Calculated properties

1. triclinic InGaSb₂O₈ in P1̄: r²SCAN lattice constant a 4.709 Å, lattice constant b 5.622 Å, lattice constant c 5.649 Å, density 6.678 g/cm³, mean distance to the nearest neighbour 1.985 Å
2. rhombohedral In₃GaAs₃Sb in R3m: r²SCAN lattice constant a 4.327 Å, lattice constant c 42.34 Å, density 5.521 g/cm³, mean distance to the nearest neighbour 2.599 Å
3. InSb-IV in Cmcm, -1.2% uniaxial strain along [100]: PBEsol lattice constant a 5.948 Å, lattice constant b 6.246 Å, lattice constant c 17.29 Å, density 7.338 g/cm³, mean distance to the nearest neighbour 2.968 Å, shortest distance from In to its first shell of neighbours 2.974 Å [measured: unstrained InSb (sphalerite, F-43m): density = 5.82 g/cm³]
4. monoclinic YLu₂F₃Br₆ in C2/m, -1% uniaxial strain along [001]: r²SCAN+D3(BJ) lattice constant a 5.885 Å, lattice constant b 12.99 Å, lattice constant c 9.010 Å, density 4.879 g/cm³, mean distance to the nearest neighbour 2.434 Å, shortest distance from F to its first shell of neighbours 2.116 Å
5. MgCdInBi in Pmmm, -2.4% uniaxial strain along [001]: r²SCAN lattice constant a 4.352 Å, lattice constant b 4.491 Å, lattice constant c 5.156 Å, density 7.589 g/cm³, mean distance to the nearest neighbour 3.127 Å, shortest distance from Cd to its first shell of neighbours 3.127 Å
6. monoclinic CsI₂ in C2/m, -1% biaxial strain in the (100) plane: r²SCAN lattice constant a 7.377 Å, lattice constant b 7.300 Å, lattice constant c 12.70 Å, density 3.894 g/cm³, mean distance to the nearest neighbour 3.334 Å, shortest distance from Cs to its first shell of neighbours 3.831 Å
7. tetragonal Cs₂PtF₄Cl₂ in I4/mmm, +2% uniaxial strain along [001]: r²SCAN lattice constant a 7.038 Å, lattice constant c 8.475 Å, density 4.809 g/cm³, mean distance to the nearest neighbour 2.338 Å, shortest distance from Cl to its first shell of neighbours 2.317 Å, longest distance from Cl to its first shell of neighbours 2.317 Å
8. B2NP in R3m: HSE06 lattice constant a 2.891 Å, lattice constant c 14.38 Å, density 3.188 g/cm³, mean distance to the nearest neighbour 1.681 Å, shortest distance from B to its first shell of neighbours 1.573 Å, longest distance from B to its first shell of neighbours 1.958 Å
9. rhombohedral Al₄C₃ in R3̄m, -1% biaxial strain in the (10-10) plane: r²SCAN lattice constant a 3.339 Å, lattice constant c 24.68 Å, density 3.033 g/cm³, mean distance to the nearest neighbour 1.948 Å, shortest distance from Al to its first shell of neighbours 1.899 Å, longest distance from Al to its first shell of neighbours 2.178 Å [measured: unstrained Al4C3 (D7_1, R-3m): a = 3.338, c = 25.117 Å; unstrained Al4C3 (R-3m): density = 2.99 g/cm³ (theoretical density)]
10. cubic WRu₂Zn in Fm3̄m, at 10 GPa: r²SCAN lattice constant a 6.011 Å, density 13.80 g/cm³, mean distance to the nearest neighbour 2.603 Å, shortest distance from W to its first shell of neighbours 2.603 Å, longest distance from W to its first shell of neighbours 2.603 Å, change in volume -3.255 %
11. tetragonal Fe₈Co₂GaSn in I4/mmm: r²SCAN lattice constant a 4.241 Å, lattice constant c 16.71 Å, density 8.321 g/cm³, mean distance to the nearest neighbour 2.510 Å
12. rhombohedral MgTe in R3m, at 2 GPa: r²SCAN lattice constant a 4.499 Å, lattice constant c 33.01 Å, density 3.923 g/cm³, mean distance to the nearest neighbour 2.753 Å, shortest distance from Te to its first shell of neighbours 2.751 Å, longest distance from Te to its first shell of neighbours 2.757 Å [measured: MgTe (wurtzite, P63mc) at ambient pressure: density = 3.85 g/cm³]
13. rhombohedral PdNiO₂ in R3̄m, +1% biaxial strain in the (0001) plane: r²SCAN lattice constant a 2.887 Å, lattice constant c 17.81 Å, density 7.636 g/cm³, mean distance to the nearest neighbour 1.946 Å, shortest distance from Ni to its first shell of neighbours 1.929 Å, longest distance from Ni to its first shell of neighbours 1.929 Å
14. rhombohedral BaHgS₂ in R3̄m: HSE06 lattice constant a 4.901 Å, lattice constant c 22.59 Å, density 4.262 g/cm³, mean distance to the nearest neighbour 2.527 Å [measured: BaHgS2 (Pmc21): density = 5.92 g/cm³ (measured density)]
15. Hg4Se3Te in R3m: r²SCAN lattice constant a 4.443 Å, lattice constant c 43.52 Å, density 7.814 g/cm³, mean distance to the nearest neighbour 2.693 Å
16. orthorhombic W₂IrCu in Fmmm: r²SCAN lattice constant a 5.299 Å, lattice constant b 5.308 Å, lattice constant c 8.175 Å, density 18.01 g/cm³, mean distance to the nearest neighbour 2.649 Å, mean distance from W to its 12 nearest neighbours 2.733 Å
17. orthorhombic NbCrCo in Imma, at 3 GPa: r²SCAN lattice constant a 4.648 Å, lattice constant b 4.897 Å, lattice constant c 6.789 Å, density 8.763 g/cm³, mean distance to the nearest neighbour 2.491 Å, shortest distance from Cr to its first shell of neighbours 2.324 Å
18. monoclinic Cd₄S₃Se in Cm: r²SCAN lattice constant a 13.94 Å, lattice constant b 4.200 Å, lattice constant c 7.275 Å, density 4.949 g/cm³, mean distance to the nearest neighbour 2.555 Å, β of the conventional cell 100.0 °
19. tetragonal Ga₂Te₅ in I4/m: HSE06 lattice constant a 8.122 Å, lattice constant c 6.922 Å, density 5.655 g/cm³, mean distance to the nearest neighbour 2.700 Å, shortest distance from Ga to its first shell of neighbours 2.648 Å, longest distance from Ga to its first shell of neighbours 2.648 Å [measured: a = 7.913, c = 6.848 Å (tetragonal), density = 5.85 g/cm³ (tetragonal)]
20. monoclinic YClBr₂ in C2/m: HSE06+D3 lattice constant a 7.156 Å, lattice constant b 12.05 Å, lattice constant c 6.941 Å, density 3.341 g/cm³, mean distance to the nearest neighbour 2.717 Å, β of the conventional cell 109.2 °
21. Ti3Ir2NiAl3 in P-62m: r²SCAN lattice constant a 7.112 Å, lattice constant c 3.020 Å, density 8.380 g/cm³, mean distance to the nearest neighbour 2.547 Å
22. monoclinic Ba₂MgIn₃ in Cm: r²SCAN lattice constant a 12.29 Å, lattice constant b 5.235 Å, lattice constant c 8.633 Å, density 5.385 g/cm³, mean distance to the nearest neighbour 3.210 Å, β of the conventional cell 134.4 °
23. tetragonal Ag₂CuSiTe₄ in I4̄2m, +2% uniaxial strain along [001]: r²SCAN lattice constant a 5.886 Å, lattice constant c 13.29 Å, density 5.900 g/cm³, mean distance to the nearest neighbour 2.610 Å, shortest distance from Si to its first shell of neighbours 2.555 Å, longest distance from Si to its first shell of neighbours 2.555 Å
24. trigonal LiSrZnF₆ in P312, +1.5% biaxial strain in the (0001) plane: r²SCAN lattice constant a 5.210 Å, lattice constant c 5.153 Å, density 3.755 g/cm³, mean distance to the nearest neighbour 2.005 Å, shortest distance from Li to its first shell of neighbours 2.013 Å, longest distance from Li to its first shell of neighbours 2.013 Å